Computed values

## GaAlO3 [R32], on the lattice of InAlO3
DFT-LDA results
remark: doubtful
hole effective mass (harmonic mean over directions): 1.662 m₀

## Mg3Y2As4 [P-43m]
r²SCAN results
hole effective mass (harmonic mean over directions): 0.518 m₀

## ordered Mg0.5Zn0.5Cl2 [P-4m2, No. 115], +1% [110] uniaxial strain
rev-vdW-DF2 results
remark: doubtful
hole effective mass (harmonic mean over directions): 1.689 m₀

## ZrGeO4 [P-4m2, No. 115]
MS2 results
remark: doubtful
hole effective mass (harmonic mean over directions): 1.484 m₀

## YSb3Te6 [R3m, No. 160]
DFT-LDA results
remark: doubtful: the gap is so narrow that the bands may be inverted
hole effective mass (harmonic mean over directions): 0.141 m₀

## Na2TaNbO6 [R3], +0.75% shear strain between [1-100] and [0001]
GGA-PBEsol results
remark: doubtful: the k-points may have missed a band edge, or a crossing of bands
hole effective mass (harmonic mean over directions): 2.551 m₀

## ordered Na0.5Li0.5S [P6_3/mmc, No. 194]
GGA-PBEsol results
hole effective mass (harmonic mean over directions): 0.701 m₀
polycrystalline shear modulus in the Voigt-Reuss-Hill approximation: 9.17 GPa
polycrystalline Young's modulus (Hill): 25.17 GPa
elastic constant C11: 58.63 GPa
elastic constant C12: 27.45 GPa

## PbCdSe2 [P3m1]
GGA-PBEsol results
remark: doubtful
hole effective mass (harmonic mean over directions): 0.597 m₀

## ordered W0.25Mo0.75S2 [Imm2, No. 44], +1.2% equibiaxial strain in (010)
DFT-LDA results
hole effective mass (harmonic mean over directions): 0.617 m₀

## ordered Cd0.5Zn0.5Se [P3m1, No. 156]
PW91 results
hole effective mass (harmonic mean over directions): 0.214 m₀

## Sr2ScTaO6 [P4/mmm], +1.8% shear strain between [110] and [001]
GGA-PBE results
remark: doubtful
hole effective mass (harmonic mean over directions): 1.494 m₀

## GeSiO4 [Cc], on the lattice of SnSiO4
DFT-LDA results
remark: doubtful
hole effective mass (harmonic mean over directions): 2.773 m₀

## rock salt RbI [Fm-3m, No. 225], external pressure of 1.5 GPa
rSCAN results
hole effective mass (harmonic mean over directions): 1.014 m₀

## Al8Se5S3 [Pm]
PBE+D3(BJ) results
hole effective mass (harmonic mean over directions): 0.487 m₀

## sillimanite (Al2SiO5), -3% equibiaxial strain in (100)
GGA-PBEsol results
hole effective mass (harmonic mean over directions): 2.551 m₀
elastic strain energy: 19.55 meV atom⁻¹
half-trace of the in-plane stress tensor (compression negative): -9.945 GPa

## α-BeCl2 [Ibam]
DFT-LDA results
hole effective mass (harmonic mean over directions): 3.022 m₀

## ordered Hf0.5Zr0.5GeO4 [I-4, No. 82], -1% equibiaxial strain in (001)
GGA-PBEsol results
remark: doubtful
hole effective mass (harmonic mean over directions): 1.393 m₀

## LiSbS2 [R-3m, No. 166]
PBE+D3 results
hole effective mass (harmonic mean over directions): 0.842 m₀
polycrystalline shear modulus in the Voigt-Reuss-Hill approximation: 30.91 GPa
polycrystalline Young's modulus (Hill): 76.37 GPa
elastic constant C11: 102.3 GPa
elastic constant C12: 30.17 GPa

## Ga2AlAs3 [P-4m2, No. 115], +3% equibiaxial strain in (110)
GGA-PBEsol results
hole effective mass (harmonic mean over directions): 0.074 m₀
half-trace of the in-plane stress tensor (compression negative): 3.000 GPa

## AlB3N2P2 [Pmm2, No. 25]
GGA-PBEsol results
hole effective mass (harmonic mean over directions): 0.358 m₀

## Bi2TeO6 [R-3]
PBE+D3(BJ) results
hole effective mass (harmonic mean over directions): 5.275 m₀

## HfSi2O6 [C2, No. 5]
GGA-PBE results
hole effective mass (harmonic mean over directions): 3.745 m₀

## RbSrInP2 [P-4m2]
GGA-PBE results
remark: doubtful
hole effective mass (harmonic mean over directions): 5.834 m₀

## Cd5HgS6 [P3m1, No. 156], shear strain of +3.38% between the [0001] and [11-20] directions
r²SCAN results
hole effective mass (harmonic mean over directions): 0.371 m₀
elastic strain energy: 1.307 meV atom⁻¹
shear stress: 0.480 GPa

## rhombohedral LiNbO3 [R3c, No. 161], +0.75% equibiaxial strain in (0001)
GGA-PBE results
hole effective mass (harmonic mean over directions): 2.131 m₀
elastic strain energy: 0.663 meV atom⁻¹
half-trace of the in-plane stress tensor (compression negative): 1.519 GPa

## hexagonal BN, -3% equibiaxial strain in (0001)
r²SCAN results
remark: doubtful
hole effective mass (harmonic mean over directions): 1.186 m₀

## ordered Sr2AsCl0.2Br0.8 [R-3m, No. 166]
GGA-PBE results
hole effective mass (harmonic mean over directions): 0.577 m₀

## KYHf2O6 [Fm-3m], on the lattice of KLaHf2O6
GGA-PBE results
remark: doubtful
hole effective mass (harmonic mean over directions): 1.342 m₀

## BiSbTe3 [Cm, No. 8]
r²SCAN+D3(BJ) results
hole effective mass (harmonic mean over directions): 0.128 m₀
total energy with respect to the P21/m-ordered phase: 1.455 meV atom⁻¹
observed: BiSbTe3 (R-3m): hole mass = 0.14 m_e (single crystal, cyclotron mass, p-type metallic sample, Shubnikov-de Haas oscillations)

## NiO [R-3m, No. 166], -1.2% [0001] uniaxial strain
GGA-PBEsol results
hole effective mass (harmonic mean over directions): 0.852 m₀
maximum local spin moment: 1.263 μ_B
elastic strain energy: 0.609 meV atom⁻¹
uniaxial tensile stress (negative in compression): -1.765 GPa
observed: unstrained NiO (NaCl type, rhombohedrally distorted, R-3m): ordered moment = 1.8 μB (for Ni); unstrained NiO (rocksalt, Fm-3m): hole mass = 6 m_e

## Li2BiNbO6 [R-3, No. 148], +1% equibiaxial strain in (0001)
LDA (VWN) results
hole effective mass (harmonic mean over directions): 2.088 m₀

## ordered Sc0.5Ga0.25Al0.25N [C2/m, No. 12]
GGA-PBE results
hole effective mass (harmonic mean over directions): 0.571 m₀